Calculated properties

DFT-r2SCAN gives an In atom (bonded to 6 O; 3.88 Å from the defect) at an O vacancy (charge 0; the missing O was bonded to 2 In and 1 Ga; nearest metals Ga at 1.5 Å, In at 1.8 Å, In at 2.4 Å, Zn at 3.2 Å and Zn at 3.2 Å) in a-InGaZnO4 obtained at a quenching rate of 3 K ps⁻¹ (remark: not checked against measurements; a learned potential made the glass; with the core hole its sign may differ) an initial-state In 1s binding energy relative to the average for indium in the defect-free film of 0.20 eV and an In 1s binding energy shift in the initial-state approximation, relative to the same atom without the defect of 0.26 eV.

DFT-r2SCAN gives an In atom (bonded to 6 O; 2.77 Å from the defect) at interstitial H (charge +1; as a hydroxyl; nearest metals In at 2.7 Å, Ga at 2.7 Å, In at 2.8 Å, In at 2.8 Å and Ga at 3.2 Å) in amorphous 4:2:3 indium-gallium-zinc oxide (remark: not checked against measurements; a learned potential made the glass; without the cell's charged background, about 0.2 eV higher per unit of positive charge; with the core hole its sign may differ) an initial-state In 1s binding energy relative to the average for indium in the defect-free film of 0.05 eV and an In 1s binding energy shift in the initial-state approximation, relative to the same atom without the defect of 0.25 eV.

DFT-r2SCAN gives an In atom (bonded to 5 O and 1 H; to 6 O without the defect; 1.96 Å from the defect) at an O vacancy holding one H (charge +1; as H on metal; the missing O was bonded to 2 In, 1 Ga and 1 Zn; nearest metals Zn at 1.8 Å, In at 2.0 Å, In at 2.1 Å, Ga at 2.8 Å and Ga at 3.5 Å) in amorphous In-Ga-Zn oxide (In:Ga:Zn = 3:1:2) (remark: not checked against measurements; a learned potential made the glass; without the cell's charged background, about 0.2 eV higher per unit of positive charge; with the core hole its sign may differ) an initial-state In 1s binding energy relative to the average for indium in the defect-free film of 1.00 eV and an In 1s binding energy shift in the initial-state approximation, relative to the same atom without the defect of 0.12 eV.

DFT-r2SCAN gives an In atom (bonded to 6 O; 2.72 Å from the defect) at an O vacancy holding two H (charge +2; as one H on metal and a hydroxyl; the missing O was bonded to 2 In, 1 Ga and 1 Zn; nearest metals Ga at 1.8 Å, In at 2.2 Å, Zn at 2.5 Å, In at 2.5 Å and In at 3.6 Å) in amorphous In-Ga-Zn oxide (In:Ga:Zn = 2:3:1) (remark: not checked against measurements; a learned potential made the glass; without the cell's charged background, about 0.2 eV higher per unit of positive charge; with the core hole its sign may differ) an initial-state In 1s binding energy relative to the average for indium in the defect-free film of 0.08 eV and an In 1s binding energy shift in the initial-state approximation, relative to the same atom without the defect of 0.25 eV.

DFT-r2SCAN predicts that an In atom (bonded to 5 O; to 6 O without the defect; 3.85 Å from the defect) at interstitial H (charge -1; as a hydroxyl; nearest metals Zn at 2.5 Å, In at 2.6 Å, In at 2.8 Å, In at 2.9 Å and In at 2.9 Å) in amorphous In-Zn oxide (In:Zn = 5:1) (remark: not checked against measurements; a learned potential made the glass; it may ionize in a larger cell; metals trap two of the electrons, and in HSE06 such forms are almost never as stable as charge +1; includes a lasting rearrangement of the glass; without the cell's charged background, about 0.2 eV higher per unit of positive charge; with the core hole its sign may differ) has an initial-state In 1s binding energy relative to the average for indium in the defect-free film of -0.01 eV and an In 1s binding energy shift in the initial-state approximation, relative to the same atom without the defect of 0.05 eV.

DFT-r2SCAN predicts that an In atom (bonded to 6 O; 3.75 Å from the defect) at an O vacancy holding one H (charge +1; as H on metal; the missing O was bonded to 2 In and 1 Ga; nearest metals Ga at 1.6 Å, In at 2.2 Å, In at 2.6 Å, In at 3.2 Å and In at 3.6 Å) in amorphous 3:1:1 indium-gallium-zinc oxide (remark: not checked against measurements; a learned potential made the glass; without the cell's charged background, about 0.2 eV higher per unit of positive charge; with the core hole its sign may differ) has an initial-state In 1s binding energy relative to the average for indium in the defect-free film of 0.21 eV and an In 1s binding energy shift in the initial-state approximation, relative to the same atom without the defect of -0.02 eV.

DFT-r2SCAN gives an In atom (with a share of the trapped electrons; neighbours O at 2.08, 2.11, 2.21 and 2.42 Å; nearest metal In at 2.91 Å; 3.49 Å from the defect) at interstitial H (charge -1; as a hydroxyl; nearest metals Ga at 2.4 Å, In at 2.4 Å, Zn at 2.6 Å, In at 2.8 Å and In at 3.1 Å) in amorphous In-Ga-Zn oxide (In:Ga:Zn = 10:1:1) (remark: not checked against measurements; a learned potential made the glass; metals trap two of the electrons, and in HSE06 such forms are almost never as stable as charge +1; includes a lasting rearrangement of the glass; without the cell's charged background, about 0.2 eV higher per unit of positive charge; with the core hole its sign may differ) an initial-state In 1s binding energy relative to the average for indium in the defect-free film of 0.40 eV and an In 1s binding energy shift in the initial-state approximation, relative to the same atom without the defect of 0.15 eV.

DFT-r2SCAN gives an In atom (bonded to 5 O; 3.99 Å from the defect) at an O vacancy (charge 0; the missing O was bonded to 4 Zn; nearest metals Zn at 1.7 Å, Zn at 1.9 Å, Zn at 1.9 Å, Zn at 3.0 Å and In at 3.4 Å) in amorphous In-Ga-Zn oxide (In:Ga:Zn = 1:1:4) (remark: not checked against measurements; a learned potential made the glass; with the core hole its sign may differ) an initial-state In 1s binding energy relative to the average for indium in the defect-free film of -0.15 eV and an In 1s binding energy shift in the initial-state approximation, relative to the same atom without the defect of -0.02 eV.